First-principles data

Crystal	Case	Method	Remark	Ionisation energy [eV]
SSeSn	nanosheet, +4.8% in-plane biaxial strain	GGA-PBEsol	doubtful	6.46
Ge2InS5Sb	nanosheet	SCAN	doubtful	5.50
Li4OI2	sheet	LDA	-	6.39
Br2GeLa2	nanosheet, +0.8% in-plane biaxial strain	HSE06@PBE	-	4.80
S3Sb2	nanosheet, uniaxial strain ε_xx = +1.2%, x ∥ shortest lattice vector	HSE06@PBE	-	6.08
In3GaSe4	sheet, +2.4% uniaxial strain in its plane, at right angles to a shortest lattice vector	HSE06@PBE	doubtful	6.34
ordered In0.5Ga0.5S	nanosheet, -1% in-plane biaxial strain	optB86b-vdW	doubtful	6.79
ClCu	nanosheet	HSE06	-	6.67
Cl2Cu	nanosheet, +3% in-plane uniaxial strain perpendicular to the shortest lattice vector, other dimensions fixed	GGA-PBE	doubtful	6.59
CrAsS4	sheet, +2.25% biaxial strain in its plane	SCAN	not the ground state	6.50
MoTe2	nanosheet, -1% in-plane biaxial strain	GGA-PBE	-	4.79
InTe	nanosheet, keeping the InSe lattice	r²SCAN	-	5.14